Task: estimate the r²SCAN+rVV10 result for the AsS2(21-2) surface (P2_1) (2 S termination above half a layer of As4S6, S, AsS (out of AsS2) and AsS, from the bulk band edges).
Answer: valence band maximum below the vacuum level 5.8 eV

Q: What does r²SCAN+rVV10 with HSE06 band edges give for a Vac_{Si} center in Sr2Si2Se5 (P2_1/c) (4e (0.49, 0.02, 0.69)) (remark: further charges may be stable)?
A: The (2+/0) charge transition level above the VBM is 0.66 eV, the (2+/0) charge transition level below the CBM is 2.19 eV, the (0/-) charge transition level above the VBM is 1.65 eV, the (0/-) charge transition level below the CBM is 1.20 eV, the (-/2-) charge transition level above the VBM is 1.74 eV and the (-/2-) charge transition level below the CBM is 1.11 eV.

Q: What does HSE06 give for a H_{i} center in Ge5Si11 (P1)?
A: The (+/-) charge transition level above the VBM is 0.54 eV and the (+/-) charge transition level below the CBM is 0.54 eV.

Task: estimate the r²SCAN+rVV10 with HSE06 band edges result for a F_{Se} center in AgMg2AlSe4 (I-42m).
Answer: full width at half maximum of the emission band at 300 K for hole capture at charge -1 0.45 eV